Within PBE, LiZrNiAl intermetallic (#216) is found to have a ρ of 5.22 g/cm^3, a decomposition energy (negative if stable) of -12 meV per atom and a cohesive energy of 4.50 eV atom⁻¹. Within PBEsol, barium lanthanum niobium oxide (Ba$_2$LaNbO$_6$) (#12) is found to have a ρ of 6.32 g/cm^3. barium lanthanum bismuth oxide (Ba$_2$LaBiO$_6$) (#148) was studied in r2SCAN, where its ρ equals 6.99 g/cm^3, its decomposition energy (negative if stable) equals -65 meV per atom and its cohesive energy equals 5.31 eV atom⁻¹. VMnP (Pnma) was studied in r2SCAN, where its ρ equals 6.34 g/cm^3, its decomposition energy (negative if stable) equals -39 meV per atom, its cohesive energy equals 4.52 eV atom⁻¹ and its electronic density of states at the Fermi level N(E$_F$) equals 0.60 per eV per atom. Cs6Tl2Pb3Sn4 (P1) was studied in r2SCAN, where its ρ equals 4.99 g/cm^3, its decomposition energy (negative if stable) equals 16 meV per atom and its cohesive energy equals 2.31 eV atom⁻¹. cesium sodium sulfide (CsNa$_5$S$_3$) (#129) was studied in r2SCAN, where its ρ equals 2.50 g/cm^3, its decomposition energy (negative if stable) equals 4 meV per atom and its cohesive energy equals 2.93 eV atom⁻¹. Within r2SCAN, Li2RuSbO6 (R-3) is found to have a ρ of 5.04 g/cm^3, a decomposition energy (negative if stable) of 23 meV per atom and a cohesive energy of 4.52 eV atom⁻¹. Within r2SCAN, iron chromium sulfide (FeCr$_3$S$_6$) (#148) is found to have a ρ of 3.82 g/cm^3, a decomposition energy (negative if stable) of 43 meV per atom and a cohesive energy of 4.17 eV atom⁻¹.